DFT results

Calculations on monoclinic PuPaTh₂Se₄ [No. 10] with r2SCAN+rVV10 yield a nearest-neighbour bond length d(Pu–Se) of 2.90 Å, a nearest-neighbour bond length d(Pa–Se) of 2.91 Å and a nearest-neighbour bond length d(Th–Se) of 2.95 Å.
Calculations on tetragonal AlPt₁₂Cr₃ [No. 123] with r²SCAN yield a nearest-neighbour bond length d(Cr–Pt) of 2.74 Å, a nearest-neighbour bond length d(Pt–Al) of 2.74 Å and a shortest Pt–Pt distance of 2.74 Å.
With r2SCAN+U, we obtain for monoclinic MnSb₂O₆ [No. 12] a nearest-neighbour bond length d(Sb–O) of 1.88 Å and a nearest-neighbour bond length d(Mn–O) of 2.02 Å.
Calculations on tetragonal CuSmOTe [No. 129] with r²SCAN yield a nearest-neighbour bond length d(Sm–O) of 2.32 Å and a nearest-neighbour bond length d(Cu–Te) of 2.65 Å.
Calculations on monoclinic FeNbTi₃ [No. 12] with r²SCAN yield a nearest-neighbour bond length d(Ti–Fe) of 2.48 Å, a shortest Fe–Fe distance of 2.49 Å and a nearest-neighbour bond length d(Ti–Nb) of 2.77 Å.
Calculations on orthorhombic Au₂Pd₃Cr [No. 65] with r²SCAN yield a nearest-neighbour bond length d(Pd–Au) of 2.77 Å and a nearest-neighbour bond length d(Cr–Pd) of 2.78 Å.
Calculations on orthorhombic Ga₆Ni₆Mg [No. 71] with r²SCAN yield a nearest-neighbour bond length d(Ni–Ga) of 2.44 Å and a nearest-neighbour bond length d(Mg–Ga) of 2.68 Å.
With r²SCAN, we obtain for tetragonal PdRu₂Ta [No. 123] a nearest-neighbour bond length d(Ru–Pd) of 2.74 Å and a nearest-neighbour bond length d(Ta–Ru) of 2.74 Å.
With r²SCAN, we obtain for tetragonal ZnCuZr₄ [No. 124] a shortest Cu–Cu distance of 2.46 Å, a shortest Zn–Zn distance of 2.46 Å and a nearest-neighbour bond length d(Zr–Cu) of 2.86 Å.
Calculations on rhombohedral Pu₃CeK₃Se₈ [No. 166] with r2SCAN+rVV10 yield a nearest-neighbour bond length d(Pu–Se) of 2.90 Å, a nearest-neighbour bond length d(Ce–Se) of 2.92 Å and a nearest-neighbour bond length d(K–Se) of 3.30 Å.
With r2SCAN+rVV10, we obtain for trigonal PaTlCsCl₆ [No. 163] a nearest-neighbour bond length d(Pa–Cl) of 2.65 Å, a nearest-neighbour bond length d(Tl–Cl) of 3.20 Å and a nearest-neighbour bond length d(Cs–Cl) of 3.51 Å.
With r²SCAN, we obtain for orthorhombic AlLa₂Ge₃ [No. 25] a nearest-neighbour bond length d(Al–Ge) of 2.48 Å, a shortest Ge–Ge distance of 2.53 Å and a nearest-neighbour bond length d(La–Ge) of 3.28 Å.
With r2SCAN+rVV10, we obtain for orthorhombic ReSe₂Cl₁₂ [No. 43] a nearest-neighbour bond length d(Se–Cl) of 2.18 Å and a nearest-neighbour bond length d(Re–Cl) of 2.35 Å.
Calculations on rhombohedral Bi₂SrSe₄ [No. 166] with r2SCAN+rVV10 yield a nearest-neighbour bond length d(Bi–Se) of 2.86 Å and a nearest-neighbour bond length d(Sr–Se) of 3.07 Å.
Calculations on Sc2Mg2PdPt2Zn [P-4m2] with r²SCAN yield a nearest-neighbour bond length d(Sc–Pd) of 2.78 Å, a nearest-neighbour bond length d(Sc–Pt) of 2.78 Å, a nearest-neighbour bond length d(Mg–Pd) of 2.79 Å, a nearest-neighbour bond length d(Mg–Pt) of 2.79 Å and a nearest-neighbour bond length d(Mg–Zn) of 2.80 Å.
With r2SCAN+rVV10, we obtain for monoclinic C₂₀H₈N₂S₄ [No. 4] a nearest-neighbour bond length d(C–H) of 1.08 Å, a nearest-neighbour bond length d(C–N) of 1.33 Å, a shortest C–C distance of 1.36 Å and a nearest-neighbour bond length d(C–S) of 1.72 Å.
With r2SCAN+rVV10, we obtain for monoclinic Hg₃K₂Te₂ [No. 12] a shortest Hg–Hg distance of 2.73 Å, a nearest-neighbour bond length d(Hg–Te) of 3.02 Å and a nearest-neighbour bond length d(K–Hg) of 3.46 Å.
Calculations on LaZnAl [Pnma] with r²SCAN yield a nearest-neighbour bond length d(Zn–Al) of 2.64 Å and a nearest-neighbour bond length d(La–Zn) of 3.15 Å.
With r2SCAN+rVV10, we obtain for triclinic MoO₃·H₂O a nearest-neighbour bond length d(O–H) of 0.97 Å and a nearest-neighbour bond length d(Mo–O) of 1.70 Å.
With r2SCAN+rVV10, we obtain for monoclinic InAgRb₂Br₆ [No. 14] a nearest-neighbour bond length d(In–Br) of 2.69 Å, a nearest-neighbour bond length d(Ag–Br) of 2.80 Å and a nearest-neighbour bond length d(Rb–Br) of 3.41 Å.
Calculations on tetragonal TiCaO₃ [No. 99] with r²SCAN yield a nearest-neighbour bond length d(Ti–O) of 1.79 Å and a nearest-neighbour bond length d(Ca–O) of 2.43 Å.
With r²SCAN, we obtain for FrOH·H2O [Cmc21] a nearest-neighbour bond length d(O–H) of 0.97 Å and a nearest-neighbour bond length d(Fr–O) of 3.18 Å.
With r²SCAN, we obtain for orthorhombic PtPdB [No. 31] a nearest-neighbour bond length d(Pt–B) of 2.10 Å and a nearest-neighbour bond length d(Pd–B) of 2.15 Å.
With r²SCAN, we obtain for tetragonal Al₄AgTi₅ [No. 123] a shortest Ag–Ag distance of 2.82 Å, a shortest Al–Al distance of 2.82 Å and a shortest Ti–Ti distance of 2.82 Å.